Computed values

Task: estimate the rev-vdW-DF2 result for Ni(cyclo[CCHCHCHCH]) adsorbed on Al/Ni-terminated NiAl(110) precovered with 3.2 I per nm² (surface cell area 0.94 nm²) (remark: this method missed its lab check on clean surfaces; it binds differently on the clean surface).
Answer: adsorption energy penalty vs. the clean surface (positive = weaker binding) -0.26 eV

Task: estimate the optB88-vdW//rev-vdW-DF2 result for Ir(MeCp)(cod) adsorbed on Ir(211) precovered with 7.7 O per nm² (1.82 nm² cell, cod: 1,5-cyclooctadiene) (remark: the same calculation in rev-vdW-DF2 missed its lab check on clean surfaces; an adsorbed state may be short-lived; it binds differently on the clean surface).
Answer: adsorption energy penalty vs. the clean surface (positive = weaker binding) 1.64 eV

Task: estimate the optB88-vdW//rev-vdW-DF2 result for the SiH₃N(CH₃)₂ adsorbate on the NiSi(111) slab with mixed Ni–Si termination and a pre-existing adlayer of 1.7 CH₂CHCH₂ units per nm² (surface cell area 1.16 nm²) (remark: the same calculation in rev-vdW-DF2 missed its lab check on clean surfaces; an adsorbed state may be short-lived; it may split as it lands; it binds differently on the clean surface).
Answer: adsorption energy penalty vs. the clean surface (positive = weaker binding) 0.37 eV

Q: What does rev-vdW-DF2 give for SiH₂Cl₂ adsorbed on Si-terminated C54 TiSi₂(111) with 8.8 × 10¹⁴ atoms/cm² of predeposited Si (surface cell area 1.36 nm²) (remark: this method missed its lab check on clean surfaces; an adsorbed state may be short-lived; it binds differently on the clean surface)?
A: The adsorption energy penalty vs. the clean surface (positive = weaker binding) is 0.10 eV.